DFT results

formula  system  method  remark  result
clean (100) surface of TiN  tricarbonyl(trimethylenemethane)ruthenium adsorbed on a full inhibitor layer of benzenethiol (bound by PhSH → C6H5S* + ½ H2; 2.8 per nm²), less one molecule per cell,, surface cell area 1.78 nm²  transition-state theory on r²SCAN+rVV10  not checked against measurements; its electronic state is in doubt; with estimated vibrations  Arrhenius activation energy of molecular desorption (250 °C) 1.05 eV; log10 of the prefactor of molecular desorption in s⁻¹ (250 °C) 19.3; log10 of the rate constant of molecular desorption in s⁻¹ (150 °C) 6.8; log10 of the rate constant of molecular desorption in s⁻¹ (250 °C) 9.2; log10 of the rate constant of molecular desorption in s⁻¹ (350 °C) 10.8
pristine Mo(110)  Mo(C6H6)2 adsorbed on a full inhibitor layer of aniline (bound by aniline → C6H6N* + ½ H2; 2.6 per nm²), less one molecule per cell,, surface cell area 1.54 nm²  transition-state theory on r²SCAN+rVV10  not checked against measurements; a structure isn't fully relaxed; with estimated vibrations  Arrhenius activation energy of molecular desorption (250 °C) 1.79 eV; log10 of the prefactor of molecular desorption in s⁻¹ (250 °C) 17.8; log10 of the rate constant of molecular desorption in s⁻¹ (150 °C) -3.6; log10 of the rate constant of molecular desorption in s⁻¹ (250 °C) 0.5; log10 of the rate constant of molecular desorption in s⁻¹ (350 °C) 3.2
amorphous SiO$_2$ with 4.1×10¹⁴ OH/cm²  acetic acid adsorbed, surface cell area 1.45 nm²  transition-state theory on rev-vdW-DF2//r²SCAN+rVV10  not checked against measurements; one patch of a glass that a learned potential made; the slab has a lower form  Arrhenius activation energy of molecular desorption (250 °C) 0.94 eV; log10 of the rate constant of molecular desorption in s⁻¹ (150 °C) 6.5; log10 of the rate constant of molecular desorption in s⁻¹ (250 °C) 8.7; log10 of the rate constant of molecular desorption in s⁻¹ (350 °C) 10.1; log10 of the rate constant of molecular desorption in s⁻¹ (450 °C) 11.2
amorphous Si3N4 with 4.3 NH2 and 4.3 NH per nm²  butylsilane adsorbed, 1.16 nm² cell  transition-state theory on ωB97M-V//r²SCAN+rVV10  not checked against measurements; one patch of a glass that a learned potential made; the slab has a lower form  Arrhenius activation energy of molecular desorption (250 °C) 0.66 eV; log10 of the rate constant of molecular desorption in s⁻¹ (150 °C) 9.5; log10 of the rate constant of molecular desorption in s⁻¹ (250 °C) 11.0; log10 of the rate constant of molecular desorption in s⁻¹ (350 °C) 12.0; log10 of the rate constant of molecular desorption in s⁻¹ (450 °C) 12.7
bare Ru(0001)  (cyclopentadienyl)trimethoxohafnium adsorbed, 1.01 nm² cell  transition-state theory on rev-vdW-DF2//r²SCAN+rVV10  this method missed its lab check on desorption  Arrhenius activation energy of molecular desorption (250 °C) 2.32 eV; log10 of the rate constant of molecular desorption in s⁻¹ (150 °C) -4.7; log10 of the rate constant of molecular desorption in s⁻¹ (250 °C) 0.6; log10 of the rate constant of molecular desorption in s⁻¹ (350 °C) 4.2; log10 of the rate constant of molecular desorption in s⁻¹ (450 °C) 6.7
hydroxylated ($\bar{1}$11) surface of monoclinic ZrO$_2$, with 4.5 bridging OH groups per nm²  tricarbonyl(trimethylenemethane)ruthenium adsorbed on a full inhibitor layer of aniline (bound by aniline + OH* → C6H6N* + H2O; 2.3 per nm²), less one molecule per cell,, surface cell area 1.33 nm²  transition-state theory on rev-vdW-DF2//r²SCAN+rVV10  not checked against measurements; with estimated vibrations  Arrhenius activation energy of molecular desorption (250 °C) 0.76 eV; log10 of the rate constant of molecular desorption in s⁻¹ (150 °C) 7.9; log10 of the rate constant of molecular desorption in s⁻¹ (250 °C) 9.6; log10 of the rate constant of molecular desorption in s⁻¹ (350 °C) 10.8
amorphous HfO$_2$ with 6.7×10¹⁴ OH/cm²  bis(cyclopentadienyl)dimethylhafnium adsorbed on a full inhibitor layer of acetic acid (bound by AcOH + OH* → C2H3O2* + H2O; 6.7 per nm²), less one molecule per cell,, surface cell area 1.19 nm²  transition-state theory on rev-vdW-DF2//r²SCAN+rVV10  not checked against measurements; one patch of a glass that a learned potential made; with estimated vibrations  Arrhenius activation energy of molecular desorption (250 °C) 0.52 eV; log10 of the rate constant of molecular desorption in s⁻¹ (150 °C) 11.6; log10 of the rate constant of molecular desorption in s⁻¹ (250 °C) 12.8
bare W(110)  isopropoxodimethylaluminium adsorbed on a full inhibitor layer of (dimethylamino)trimethylsilane (bound by SiMe3(NMe2) → SiC5H14N* + ½ H2; 2.0 per nm²), less one molecule per cell,, 1.48 nm² cell  transition-state theory on rev-vdW-DF2//r²SCAN+rVV10  not checked against measurements; with estimated vibrations  Arrhenius activation energy of molecular desorption (250 °C) 2.55 eV; log10 of the rate constant of molecular desorption in s⁻¹ (150 °C) -10.5; log10 of the rate constant of molecular desorption in s⁻¹ (250 °C) -4.7; log10 of the rate constant of molecular desorption in s⁻¹ (350 °C) -0.7
amorphous Al$_2$O$_3$ with 7.2×10¹⁴ OH/cm²  bis(ethylcyclopentadienyl)ruthenium adsorbed, surface cell area 1.11 nm²  transition-state theory on ωB97M-V//r²SCAN+rVV10  not checked against measurements; includes a surface proton's move; one patch of a glass that a learned potential made; the slab has a lower form  Arrhenius activation energy of molecular desorption (250 °C) 1.13 eV; log10 of the rate constant of molecular desorption in s⁻¹ (150 °C) 4.3; log10 of the rate constant of molecular desorption in s⁻¹ (250 °C) 6.9; log10 of the rate constant of molecular desorption in s⁻¹ (350 °C) 8.7; log10 of the rate constant of molecular desorption in s⁻¹ (450 °C) 9.9
bare C54 TiSi$_2$(001) surface  (cyclopentadienyl)tris(dimethylamido)hafnium adsorbed, surface cell area 1.57 nm²  transition-state theory on optB88-vdW//r²SCAN+rVV10  not checked against measurements; the adsorbed molecule has a nearly broken bond; the slab has a lower form  Arrhenius activation energy of molecular desorption (250 °C) 2.20 eV; log10 of the rate constant of molecular desorption in s⁻¹ (150 °C) -4.2; log10 of the rate constant of molecular desorption in s⁻¹ (250 °C) 0.8; log10 of the rate constant of molecular desorption in s⁻¹ (350 °C) 4.2; log10 of the rate constant of molecular desorption in s⁻¹ (450 °C) 6.6
Cu$_2$O(100) with 5.6 bridging OH per 100 Å² (model for the native oxide on copper)  ethanol adsorbed, surface cell area 1.43 nm²  transition-state theory on optB88-vdW//r²SCAN+rVV10  not checked against measurements  Arrhenius activation energy of molecular desorption (250 °C) 0.66 eV; log10 of the rate constant of molecular desorption in s⁻¹ (150 °C) 8.7; log10 of the rate constant of molecular desorption in s⁻¹ (250 °C) 10.2; log10 of the rate constant of molecular desorption in s⁻¹ (350 °C) 11.2; log10 of the rate constant of molecular desorption in s⁻¹ (450 °C) 12.0
Cl-terminated Si(100)-(2×1), one Cl per surface dimer atom  PH3 adsorbed, surface cell area 1.18 nm²  transition-state theory on HSE06-D3(BJ)//r²SCAN+rVV10  not checked against measurements  Arrhenius activation energy of molecular desorption (250 °C) 0.07 eV; log10 of the rate constant of molecular desorption in s⁻¹ (150 °C) 12.5; log10 of the rate constant of molecular desorption in s⁻¹ (250 °C) 12.7; log10 of the rate constant of molecular desorption in s⁻¹ (350 °C) 12.8; log10 of the rate constant of molecular desorption in s⁻¹ (450 °C) 12.8
p(2×2) asymmetric-dimer structure of clean Si$_{0.5}$Ge$_{0.5}$(100)  PCl3 adsorbed, surface cell area 1.22 nm²  transition-state theory on optB88-vdW//r²SCAN+rVV10  not checked against measurements; one random arrangement of the alloy  Arrhenius activation energy of molecular desorption (250 °C) 0.81 eV; log10 of the rate constant of molecular desorption in s⁻¹ (150 °C) 7.2; log10 of the rate constant of molecular desorption in s⁻¹ (250 °C) 9.1; log10 of the rate constant of molecular desorption in s⁻¹ (350 °C) 10.3; log10 of the rate constant of molecular desorption in s⁻¹ (450 °C) 11.2